Simulation summary

DFT-PBEsol gives tetragonal barium peroxide (uniaxially strained by +1.5% along [001], zero transverse strain) a strain energy E_s of 1.513 meV/atom and an axial stress under uniaxial loading (tensile positive) of 1.927 GPa.
DFT-r2SCAN gives Ni4Se3O [I-42m, #121] a ΔE_f of -0.29 eV/atom.
DFT-HSE06 gives BaAgCuSi [R3m] an electronic DOS in a window of about ±0.2 eV centered on the Fermi energy of 0.292 states/eV per atom and a mean carrier speed at the Fermi energy of 7.188 10⁵ m/s.
DFT-r2SCAN predicts that SrCuZn [P4/nmm, #129] has a ρλ along the c-axis of 33.80 10⁻¹⁶ Ω m².